CHC* on Mo(321)
functional: RPBE//rev-vdW-DF2
remark: the same calculation in rev-vdW-DF2 missed its lab check
ΔEf [CH4(g)/H2(g) reference]: 1.88 eV

borophosphosilicate glass with three B and two P to 14 Si (modelled as Si28B6P4O75), reaction P-O + H2 → P-H + H-O of one molecule with one P-O bond, at one 1.57 Å bond picked for a low product, with the attacked P bonded to 4 O, and the leaving O to 1 P and 1 Si at an angle of 163° to the bond
functional: rev-vdW-DF2 on r²SCAN+rVV10 geometries
remark: not checked against measurements; the glass is a bond-switching model
pre-reactive complex energy relative to the separated reactants (free molecule and empty glass): -0.09 eV

surface reaction Ti(CH3CH(CH2)CH3)F3(ads) + H(ads) → TiF3(ads) + CH3CH(CH3)CH3(ads) on aluminum-terminated Al3Ti(110)
functional: harmonic transition-state theory on r²SCAN+rVV10//rev-vdW-DF2
remark: the same calculation in rev-vdW-DF2 missed its lab check on barriers
log10 of the site-normalized forward rate constant in s⁻¹ at unit coverages, 200 °C: 5.3
log10 of the site-normalized forward rate constant in s⁻¹ at unit coverages, 300 °C: 6.7
log10 of the site-normalized forward rate constant in s⁻¹ at unit coverages, 400 °C: 7.7

unsupported 8-cation-layer (101) slab cleaved from ferroelectric o-Hf0.5Zr0.5O2 (Pca21), in-plane cell relaxed, areas from the as-cut cell, no adsorbates, polar axis along [001], Hf and Zr on alternating planes, faces identified by the as-cut polarization
functional: r²SCAN+rVV10
remark: not checked against measurements; the film left that phase as it relaxed, and what it became depends on the search
ECN of cation layer 1 from the P+ surface: 5.1
ECN of cation layer 2 from the P+ surface: 6.9
ECN of cation layer 3 from the P+ surface: 6.7
ECN of cation layer 4 from the P+ surface: 6.8
ECN of cation layer 5 from the P+ surface: 6.8
ECN of cation layer 6 from the P+ surface: 6.7